First-principles data

[LAK on r2SCAN geometries] a-InGaZnO4 model prepared by cooling at 270 K/ps, In atom (bonded to 6 O; 2.86 Å from the defect) at interstitial H (charge -1; as a hydroxyl; nearest metals Zn at 2.5 Å, Ga at 2.6 Å, Zn at 2.6 Å, Ga at 2.8 Å and In at 2.8 Å) (remark: such values missed their lab check, which had only other elements; a learned potential made the glass; it may ionize in a larger cell; metals trap two of the electrons, and in HSE06 such forms are almost never as stable as charge +1; the sign means little, as η is near 1): quadrupole coupling C_Q of ¹¹⁵In = -164 MHz